First-principles data

Crystal & Symmetry & Case & Theory & Remark & Result \\
\hline
Mg4S2SeTe & P3m1, no. 156 & - & PET-OMat-S (machine-learned potential) & - & compression modulus 45 GPa \\
InGa2AlP4 & Pm, no. 6 & -2% uniaxial strain along [001] & DFT (LDA) & doubtful & effective mass of electrons 0.17 m_e \\
ScInN2 & C2/m, no. 12 & -0.8% biaxial strain in the (001) plane & DFT-PBEsol & - & lattice constant a 21.05 Å; unit-cell parameter b 3.202 Å; lattice constant c 5.627 Å; density 6.610 g/cm^3; mean nearest-neighbor separation 2.250 Å; shortest Sc nearest-neighbour distance 2.209 Å \\
In2GaAlS6 & P-6m2, no. 187 & at 0.5 GPa & DFT-PBEsol & - & V/N 20.5 Å3/atom \\